| Formula | Case | Functional | Remark | Result |
|---|---|---|---|---|
| a-In-Ga-O (cation ratio In:Ga = 2:1) | O atom (neighbours In at 2.12 Å (which has 5 O), In at 2.20 Å (6 O), In at 2.31 Å (6 O), In at 2.33 Å (5 O)), defect-free, quenched sample 1 | r²SCAN | not checked against measurements; a learned potential made the glass | ΔEB(O 1s, initial state) with respect to the pristine-film O average 0.12 eV |
| fluorinated β-Ga2O3(010), θ(F) = 11.6 nm⁻² | reaction Ga* + 3 F* + 3 Zn(C2H5)2(g) → Ga vacancy + Ga(C2H5)3(g) + 3 ZnF(C2H5)(g) at a top Ga atom (originally bonded to 3 F and 2 O), 1.37 nm² cell | r2SCAN+rVV10 | this method missed its lab check on which materials etch; the surface is metastable, as it has a lower form | overall reaction energy, normalised to the number of atoms removed 4.22 eV |